Crystal  System  Functional  Remark  Result
indium zinc oxide (amorphous, 2 In per 1 Zn)  Zn atom (bonded to 5 O; 2.83 Å from the defect) at interstitial H (charge +1; as a hydroxyl; nearest metals Zn at 2.4 Å, In at 2.5 Å, In at 2.6 Å, In at 2.7 Å and Zn at 2.8 Å)  r2SCAN  not checked against measurements; a learned potential made the glass; without the cell's charged background, about 0.2 eV higher per unit of positive charge; with the core hole its sign may differ  initial-state Zn 1s binding energy relative to the average for zinc in the defect-free film 0.04 eV; initial-state ΔBE(Zn 1s) vs. the same atom without the defect 0.10 eV
rearranged fluorinated wurtzite ZnO(101̄0) with surface F, after HF adsorption to a coverage of 6.0 nm⁻²  1.34 nm² supercell  r²SCAN+rVV10  a rebuilt layer, which a real surface needn't reach  vacuum level shift relative to the unmodified surface, referenced to the electrostatic potential deep in the slab -0.55 eV
indium gallium oxide (amorphous, 3 In per 1 Ga)  O atom (bonded to 3 In and 1 Ga; 3.71 Å from the defect) at interstitial H (charge -1; as a hydroxyl; nearest metals In at 2.6 Å, In at 2.6 Å, In at 3.0 Å, In at 3.0 Å and Ga at 3.2 Å)  HSE06 on r²SCAN geometries  such values missed their lab check; a learned potential made the glass; it may ionize in a larger cell; metals trap two of the electrons, and in HSE06 such forms are almost never as stable as charge +1; includes a lasting rearrangement of the glass  oxygen-17 quadrupolar coupling C_Q 1.50 MHz
single ruthenium adatom at a close-packed step of Pt(100)  -  transition-state theory on PBEsol with r²SCAN+rVV10's prefactor  the same calculation in r2SCAN+rVV10 missed its lab check on barriers  single-path rate of terrace migration by hopping at 25 °C 2.6e-10 s⁻¹; single-path rate of terrace migration by hopping at 100 °C 7.1e-06 s⁻¹; single-path rate of terrace migration by hopping at 250 °C 0.82 s⁻¹; single-path rate of terrace migration by hopping at 400 °C 520 s⁻¹